{"compound": "AgZn", "space_group": "I4₁/amd", "method": "PBEsol", "resistivity–mean free path product in the basal plane [10⁻¹⁶ Ω m²]": 8.869, "c-axis resistivity–mean free path product [10⁻¹⁶ Ω m²]": 18.48}
{"compound": "LaP₂Rh₂", "space_group": "I4/mmm", "method": "PBEsol", "resistivity–mean free path product in the basal plane [10⁻¹⁶ Ω m²]": 11.93, "c-axis resistivity–mean free path product [10⁻¹⁶ Ω m²]": 10.29, "Voigt-Reuss-Hill Poisson ratio ν_VRH": 0.326, "longitudinal sound velocity v_l (polycrystalline) [km s⁻¹]": 4.488, "speed of sound (shear waves, polycrystal) [km s⁻¹]": 2.280, "Debye temperature from elastic wave velocities [K]": 295.9}
{"compound": "CInNb₂", "space_group": "R3̄m", "system": "same cell size and shape as Zr₂InC", "method": "PBEsol", "resistivity–mean free path product in the basal plane [10⁻¹⁶ Ω m²]": 15.57, "c-axis resistivity–mean free path product [10⁻¹⁶ Ω m²]": 12.62}
{"compound": "fcc Al", "system": "-2.4% uniaxial deformation along [111]", "method": "LAK", "resistivity–mean free path product in the basal plane [10⁻¹⁶ Ω m²]": 5.303, "c-axis resistivity–mean free path product [10⁻¹⁶ Ω m²]": 5.864}
{"compound": "MgNiSc", "space_group": "I4mm", "method": "r²SCAN", "resistivity–mean free path product in the basal plane [10⁻¹⁶ Ω m²]": 14.60, "c-axis resistivity–mean free path product [10⁻¹⁶ Ω m²]": 10.05}
{"compound": "InNi", "space_group": "P6/mmm", "system": "same cell size and shape as CuIn", "method": "PBEsol", "resistivity–mean free path product in the basal plane [10⁻¹⁶ Ω m²]": 36.09, "c-axis resistivity–mean free path product [10⁻¹⁶ Ω m²]": 6.250}
{"compound": "Mg₂Pd₃Sb", "space_group": "P3̄m1", "method": "PBEsol", "resistivity–mean free path product in the basal plane [10⁻¹⁶ Ω m²]": 11.54, "c-axis resistivity–mean free path product [10⁻¹⁶ Ω m²]": 12.30, "Voigt-Reuss-Hill Poisson ratio ν_VRH": 0.355, "longitudinal sound velocity v_l (polycrystalline) [km s⁻¹]": 4.477, "speed of sound (shear waves, polycrystal) [km s⁻¹]": 2.125, "Debye temperature from elastic wave velocities [K]": 280.5}
{"compound": "AuCuPdSn₂", "space_group": "P3m1", "method": "PBEsol", "resistivity–mean free path product in the basal plane [10⁻¹⁶ Ω m²]": 11.36, "c-axis resistivity–mean free path product [10⁻¹⁶ Ω m²]": 18.96, "Voigt-Reuss-Hill Poisson ratio ν_VRH": 0.429, "longitudinal sound velocity v_l (polycrystalline) [km s⁻¹]": 3.540, "speed of sound (shear waves, polycrystal) [km s⁻¹]": 1.246, "Debye temperature from elastic wave velocities [K]": 159.5}
{"compound": "Ca2PtAuN", "space_group": "P4/mmm", "method": "PBEsol", "resistivity–mean free path product in the basal plane [10⁻¹⁶ Ω m²]": 26.74, "c-axis resistivity–mean free path product [10⁻¹⁶ Ω m²]": 8.955, "Voigt-Reuss-Hill Poisson ratio ν_VRH": 0.284, "longitudinal sound velocity v_l (polycrystalline) [km s⁻¹]": 4.118, "speed of sound (shear waves, polycrystal) [km s⁻¹]": 2.263, "Debye temperature from elastic wave velocities [K]": 282.8}
{"compound": "GaMgPd₂", "space_group": "P4/mmm", "method": "PBEsol", "resistivity–mean free path product in the basal plane [10⁻¹⁶ Ω m²]": 7.920, "c-axis resistivity–mean free path product [10⁻¹⁶ Ω m²]": 9.207, "Voigt-Reuss-Hill Poisson ratio ν_VRH": 0.378}
{"compound": "Al₃LaZn", "space_group": "I4̄m2", "method": "PBEsol", "resistivity–mean free path product in the basal plane [10⁻¹⁶ Ω m²]": 25.55, "c-axis resistivity–mean free path product [10⁻¹⁶ Ω m²]": 27.89, "Voigt-Reuss-Hill Poisson ratio ν_VRH": 0.292, "longitudinal sound velocity v_l (polycrystalline) [km s⁻¹]": 5.129, "speed of sound (shear waves, polycrystal) [km s⁻¹]": 2.780, "Debye temperature from elastic wave velocities [K]": 339.4}
{"compound": "Hf₂N", "space_group": "P3̄m1", "method": "r²SCAN", "resistivity–mean free path product in the basal plane [10⁻¹⁶ Ω m²]": 12.46, "c-axis resistivity–mean free path product [10⁻¹⁶ Ω m²]": 10.94}
{"compound": "AuGeLaZn₂", "space_group": "I4mm", "method": "PBEsol", "resistivity–mean free path product in the basal plane [10⁻¹⁶ Ω m²]": 14.65, "c-axis resistivity–mean free path product [10⁻¹⁶ Ω m²]": 17.09, "Voigt-Reuss-Hill Poisson ratio ν_VRH": 0.320, "longitudinal sound velocity v_l (polycrystalline) [km s⁻¹]": 3.964, "speed of sound (shear waves, polycrystal) [km s⁻¹]": 2.038, "Debye temperature from elastic wave velocities [K]": 251.9}
{"compound": "Al₂SiTi", "space_group": "I4/mmm", "system": "same cell size and shape as ZrAl₂Si", "method": "r²SCAN", "resistivity–mean free path product in the basal plane [10⁻¹⁶ Ω m²]": 16.16, "c-axis resistivity–mean free path product [10⁻¹⁶ Ω m²]": 13.61}
{"compound": "CuLaNiZn", "space_group": "R3m", "system": "same cell size and shape as YNiCuZn", "method": "PBEsol", "resistivity–mean free path product in the basal plane [10⁻¹⁶ Ω m²]": 8.535, "c-axis resistivity–mean free path product [10⁻¹⁶ Ω m²]": 20.07}
{"compound": "Zr2ZnAl", "space_group": "I4/mmm", "method": "PBEsol", "resistivity–mean free path product in the basal plane [10⁻¹⁶ Ω m²]": 9.045, "c-axis resistivity–mean free path product [10⁻¹⁶ Ω m²]": 21.60, "Voigt-Reuss-Hill Poisson ratio ν_VRH": 0.321, "longitudinal sound velocity v_l (polycrystalline) [km s⁻¹]": 5.208, "speed of sound (shear waves, polycrystal) [km s⁻¹]": 2.676, "Debye temperature from elastic wave velocities [K]": 338.8}
{"compound": "GeLa₂Ni₃", "space_group": "P6̄m2", "method": "PBEsol", "resistivity–mean free path product in the basal plane [10⁻¹⁶ Ω m²]": 15.73, "c-axis resistivity–mean free path product [10⁻¹⁶ Ω m²]": 31.14, "Voigt-Reuss-Hill Poisson ratio ν_VRH": 0.368, "longitudinal sound velocity v_l (polycrystalline) [km s⁻¹]": 4.227, "speed of sound (shear waves, polycrystal) [km s⁻¹]": 1.933, "Debye temperature from elastic wave velocities [K]": 241.4}
{"compound": "CN₂Nb₂V", "space_group": "I4/mmm", "method": "PBEsol", "resistivity–mean free path product in the basal plane [10⁻¹⁶ Ω m²]": 4.618, "c-axis resistivity–mean free path product [10⁻¹⁶ Ω m²]": 9.743, "Voigt-Reuss-Hill Poisson ratio ν_VRH": 0.240, "longitudinal sound velocity v_l (polycrystalline) [km s⁻¹]": 7.925, "speed of sound (shear waves, polycrystal) [km s⁻¹]": 4.636, "Debye temperature from elastic wave velocities [K]": 707.7}
{"compound": "CuHfNi", "space_group": "I4mm", "system": "same cell size and shape as HfPdNi", "method": "r²SCAN", "resistivity–mean free path product in the basal plane [10⁻¹⁶ Ω m²]": 13.47, "c-axis resistivity–mean free path product [10⁻¹⁶ Ω m²]": 17.93}
{"compound": "C₂HfNbW", "space_group": "R3m", "method": "PBEsol", "resistivity–mean free path product in the basal plane [10⁻¹⁶ Ω m²]": 16.34, "c-axis resistivity–mean free path product [10⁻¹⁶ Ω m²]": 15.52, "Voigt-Reuss-Hill Poisson ratio ν_VRH": 0.246, "longitudinal sound velocity v_l (polycrystalline) [km s⁻¹]": 6.097, "speed of sound (shear waves, polycrystal) [km s⁻¹]": 3.539, "Debye temperature from elastic wave velocities [K]": 500.5}
{"compound": "PtTi₂V", "space_group": "P4/mmm", "method": "r²SCAN", "resistivity–mean free path product in the basal plane [10⁻¹⁶ Ω m²]": 7.013, "c-axis resistivity–mean free path product [10⁻¹⁶ Ω m²]": 13.71}
{"compound": "P₂PtSi", "space_group": "P4̄m2", "method": "r²SCAN", "resistivity–mean free path product in the basal plane [10⁻¹⁶ Ω m²]": 17.52, "c-axis resistivity–mean free path product [10⁻¹⁶ Ω m²]": 28.69}
{"compound": "C₂TiV", "space_group": "R3̄m", "method": "PBEsol", "resistivity–mean free path product in the basal plane [10⁻¹⁶ Ω m²]": 10.76, "c-axis resistivity–mean free path product [10⁻¹⁶ Ω m²]": 9.789}
{"compound": "AsSi", "space_group": "I4mm", "method": "r²SCAN", "resistivity–mean free path product in the basal plane [10⁻¹⁶ Ω m²]": 8.215, "c-axis resistivity–mean free path product [10⁻¹⁶ Ω m²]": 66.39}